Computed values

1. aluminum nitride (AlN), (Ge_Al + Ga_Al) complex, charge -1: r²SCAN mean QTAIM charge q(Al) of 2 atoms 3.5 Å from the centre of the defect 2.41 e, mean QTAIM charge q(Al) of 4 atoms 4.1 Å from the centre of the defect 2.41 e, QTAIM charge of a single N atom 4.6 Å away from the defect centre -2.41 e, QTAIM charge of a single Al atom 4.6 Å away from the defect centre 2.41 e, QTAIM charge of a single Al atom 5.0 Å away from the defect centre 2.43 e, QTAIM charge of a single N atom 5.1 Å away from the defect centre -2.41 e
2. bare (1-102) surface of α-Al2O3, surface Al atom (bonded to 5 O, and to Cl of the adsorbate; 0.3 Å below the adsorbate-free surface's top heavy atom) beside intact adsorbed SiMe3Cl, coverage 0.82 per nm²: r2SCAN on r2SCAN+rVV10 geometries (remark: at best metastable, as a reacted form is lower) ground-state Bader charge of Al 2.50 e, final-state partial charge on Al from Bader analysis, including the charge of the core hole 2.89 e
3. bare Al(111), surface Al atom (bonded to 6 Al, and to Cl of the adsorbate; 0.3 Å above the adsorbate-free surface's top heavy atom) beside the adsorbed product of the step SiCl4 → SiCl3* + Cl*, coverage 0.91 per nm²: r2SCAN on r2SCAN+rVV10 geometries (remark: the product may have lower forms) ground-state Bader charge of Al 0.86 e, final-state partial charge on Al from Bader analysis, including the charge of the core hole -0.39 e